As measured, ZrO2 (monoclinic, P21/c) has a formation enthalpy of -261.5 kcal/mol (298 K). tetragonal ZrO2 was studied in DFT-LDA (remark: doubtful: it includes the strain energy of another functional's geometry), where its enthalpy of formation equals -3.9 eV per atom.

Ta6Mo (space group C2/m) was studied in PET-OMAD-S (machine-learned potential), where its enthalpy of formation equals -0.1 eV per atom.

KNaTeO3 (space group P3) was studied in DFT-LDA (remark: doubtful: it includes the strain energy of another functional's geometry), where its enthalpy of formation equals -1.7 eV per atom.

Within SevenNet-0 (machine-learned potential), Ta3NbCr2N6 (space group P3) is found to have an enthalpy of formation of -0.7 eV per atom.